First-principles data

Q: What does HSE06 on a learned potential's paths give for Mg migration by the vacancy mechanism in MgZn3Se4 [P-43m] (charge: 2, path: the easiest)?
A: The energy barrier E_mig for migration confined to the ion's own sites is 1.65 eV.